Computed values

indium iodide (InI) (Cmcm), (001) slab, film thickness 9.3 Å; LDA (remark: doubtful: it includes the strain energy of another functional's geometry); surface energy: 0.23 J/m²
wurtzite ZnSe (P63mc), (10-10) surface, 7.0 Å film; PBE; surface energy: 0.27 J/m² [expt.: ZnSe (F-43m): surface energy 0.6 J/m² ((110) face, fracture energy, fracture experiments)]